AuAlSe₂ [R-3m, No. 166] by DFT (PBEsol) (remark: without LO-TO splitting) -> maximum zone-center phonon frequency (no LO-TO splitting) 371 cm-1
HfPdNiAl [P-6m2, No. 187] by rSCAN -> V/N 15.5 Å3/atom
SiCl2F3I [Cmce], at 0.5 GPa by DFT-LDA -> calculated smallest valence-to-conduction band gap at the same k-point 2.228 eV
HgSnBi2 [P4/mmm] by DFT (PBEsol) (remark: doubtful) -> relative energy vs. Fm-3m ordering 0.047 meV/atom
Sr₂CuPd₃P₄ [P-4m2, No. 115] by PET-OMat-S (machine-learned potential) -> incompressibility 93 GPa
CH6F6N3Sb [R-3m] by r2SCAN+D4 -> V/N 10.0 Å3/atom
Mg2Pb3S3Se2 [Imm2], at 4 GPa by r2SCAN+D3(BJ) -> calculated smallest valence-to-conduction band gap at the same k-point 0.938 eV
TaMnPd₆ [P4/mmm, No. 123] by DFT (r2SCAN) -> ΔH_f -0.49 eV/atom
CdMnSSe [Pmm2, No. 25], ferromagnetic (010) planes stacked antiferromagnetically by hybrid DFT (HSE06) -> highest spin magnetic moment among all atomic sites 4.414 Bohr magnetons
WC-type ZrTe by optB88-vdW -> D(E) averaged from about 0.2 eV below to about 0.2 eV above E_F 0.168 states/eV per atom, mean carrier speed at the Fermi energy 2.645 10⁵ m/s
C₈H₆N₂O₂Se₄ [P-1, No. 2], (100) in-plane biaxial strain of -0.8% by mTASK -> hole eff. mass (directional harmonic avg.) 0.644 m_0
GaAlBP₃ [Imm2, No. 44], using the InAlBP₃ cell parameters by EV93 -> hole eff. mass (directional harmonic avg.) 0.295 m_0
MgMnF₆ [Fm-3m, No. 225], up-down-up-down spin configuration by optPBE-vdW -> magnetization M 0.00 μ_B/atom
YAlCO [R-3m, No. 166] by vdW-DF-C09 -> calculated smallest valence-to-conduction band gap at the same k-point 1.038 eV
C5H8NO3PS [P21/c] by PBEsol+D3 -> calculated energy band gap 2.22 eV
Ba₂CuFeO₃S [P4/nmm, No. 129], using the Sr₂CuFeO₃S cell parameters by hybrid DFT (HSE06) -> magnetization M 0.62 μ_B/atom
PtPd₂Zn₆ [C2/m, No. 12], (001) in-plane biaxial strain of -2.25% by LDA (VWN) -> D(E) averaged from about 0.2 eV below to about 0.2 eV above E_F 0.266 states/eV per atom
fcc Ar by r2SCAN+rVV10 -> V/N 34.1 Å3/atom
Sr2CdZnO2Se2 [P3m1] by DFT (r2SCAN) -> Debye temperature from elastic wave velocities 275.1 K
Ca4SnGeS6 [C2/m] by DD-r2SCANH -> calculated energy band gap 2.18 eV
Pd₃PtCu₄ [Im-3m, No. 229] by DFT (PBEsol) -> calculated energy band gap 0.00 eV
MnC18N5H16O4 [P-1] by r2SCAN+rVV10 (remark: without LO-TO splitting) -> maximum zone-center phonon frequency (no LO-TO splitting) 3201 cm-1
Sc₃CoCu₂Al₃ [P-62m, No. 189] by DFT (r2SCAN) -> D(E) averaged from about 0.2 eV below to about 0.2 eV above E_F 0.855 states/eV per atom
Cd2Ti2SnO8 [C2/m] by r2SCAN+rVV10 -> electron effective mass m* 0.65 m_0
ordered In₀.₂Ga₀.₈P₀.₆Sb₀.₄ [Imm2, No. 44], uniaxially strained by +1.6% along [001] by hybrid DFT (HSE06) -> calculated energy band gap 0.69 eV
LaY₂Fe₉ [R-3m, No. 166] by DFT (PBEsol) -> magnetization M 1.29 μ_B/atom
MnAl2SnO6 [R3] by DFT (r2SCAN) -> calculated energy band gap 1.43 eV
Zn₃SnCd₆S₂Te₈ [P1, No. 1] by DFT (r2SCAN) -> V/N 31.6 Å3/atom
La₅ZnPb₃ [P6₃/mcm, No. 193], (0001) in-plane biaxial strain of -0.8% by r2SCAN+rVV10 -> D(E) averaged from about 0.4 eV below to about 0.4 eV above E_F 1.020 states/eV per atom, strain energy 1.507 meV/atom, average in-plane stress (σ_xx + σ_yy)/2 (tensile > 0) -0.961 GPa
Au6CdAs [Pmm2] by DFT (PBEsol) -> ρ 16.30 g/cm^3, nearest-neighbor distance averaged over all atoms 2.892 Å, lattice parameter along the a axis 4.717 Å, lattice constant b 5.833 Å, lattice parameter c 5.068 Å, As-site bond length averaged over the 12 nearest neighbours 2.909 Å
Pb₄HgO₅ [I4/m, No. 87] by DFT (PBEsol) -> electron effective mass m* 0.32 m_0
ordered Cd₀.₇₅Zn₀.₂₅S₀.₇₅Te₀.₂₅ [P3m1, No. 156], under 1 GPa by Stillinger-Weber (force field) -> V/N 25.0 Å3/atom